Simulation summary

With r²SCAN+rVV10, we obtain for a surface Si atom (bonded to 4 Ti and Si, and to In of the adsorbate; level with the adsorbate-free surface's top heavy atom; one of 2 alike) beside intact adsorbed InMe3 on clean (001)-oriented C54 TiSi2 surface (at a coverage of 0.64/nm²) (remark: the thin slab distorts; the surface is metastable, as it has a lower form; at best metastable, as a reacted form is lower) a shortest bond length Si-Ti of 2.53 Å, a longest bond length Si-Ti of 2.80 Å, a bond length Si-Si of 2.57 Å and a bond length Si-In (to the adsorbate) of 2.84 Å.